Task: estimate the r2SCAN result for monoclinic B$_2$CaRu$_2$ (space group C2/c, #15).
Answer: ω$_p$ 2.24 eV, Fermi-surface rms average of v$_F$ 2.56 ×10⁵ m/s, ρ$_0$ × λ 28.5 ×10⁻¹⁶ Ω m², minimum plasma energy ħω_p 1.97 eV, largest principal value of ω$_p$ 2.62 eV and resistivity scaling figure of merit ρλ for the best axis 21.3 ×10⁻¹⁶ Ω m²

Task: estimate the r2SCAN result for hexagonal AuInSr (space group P$\bar{6}$2m, #189).
Answer: ω$_p$ 4.26 eV, Fermi-surface rms average of v$_F$ 6.00 ×10⁵ m/s, ρ$_0$ × λ 17.9 ×10⁻¹⁶ Ω m², minimum plasma energy ħω_p 3.97 eV, largest principal value of ω$_p$ 4.78 eV and resistivity scaling figure of merit ρλ for the best axis 13.5 ×10⁻¹⁶ Ω m²